First-principles data

Sr4P2Se (Fd-3m, #227) by r2SCAN+rVV10 -> G 8.8 GPa, Young modulus 24.3 GPa, lateral contraction ratio ν 0.38, mass density 3.17 g cm⁻³, bulk modulus 34.8 GPa, universal elastic anisotropy index 1.6
Ca2Ru3Ir2B4 (Fmmm) by DFT (r2SCAN) -> orbital-resolved DOS at EF for Ca 3d (eV⁻¹ per Ca atom) 0.25, orbital-resolved DOS at EF for Ru 4d (eV⁻¹ per Ru atom) 0.82, orbital-resolved DOS at EF for Ir 5d (eV⁻¹ per Ir atom) 0.70, orbital-resolved DOS at EF for B 2p (eV⁻¹ per B atom) 0.29
IrNb3Te6 (P6322, #182) by DFT (r2SCAN) -> Im ε_inter at ħω = 3 eV 14, Im ε_inter at ħω = 5 eV 11
BaPd (P63/mmc, #194) by DFT (r2SCAN) -> Pd quadrupolar coupling constant CQ (absolute value) 246 MHz, frequency of the uppermost Pd NQR line 73.9 MHz
La6Sb3As2Se (C2/m, #12) by r2SCAN+rVV10 -> density of electronic states at εF 0.22 per eV per atom
LaPd8P2 (C2/m) by DFT (r2SCAN) -> density of electronic states at εF 0.38 per eV per atom
K2UWO6 (I4/mmm, #139) by r2SCAN+U -> largest on-site spin moment (sphere-integrated) 0.88 μ_B
LiN3·H2O (P63/mcm) by DFT (r2SCAN) -> electron density-of-states effective mass 1.5 mₑ, effective density of states for electrons at T = 300 K 4.4e+19 cm^-3, CB1–CB2 separation 0.00 eV, effective mass of a hole (m*h) 2.2 mₑ, density of states effective mass of holes 2.4 mₑ, Nv at 300 K 9.6e+19 cm^-3